First-principles data

LiMnPO4 (space group No. 63), (001) facet, terminated by half a layer of Mn, with O beneath, from the bulk band edges by HSE06 -> CBM depth below vacuum 0.95 eV